Computed values

Task: estimate the HSE result for potassium replacing zirconium in HfZrO4 (P-1, no. 2) (atomically ordered alloy).
Answer: K–O nearest-neighbour bond length for charge -3 2.32 Å and displacement of K from the lattice site in charge state -3 0.11 Å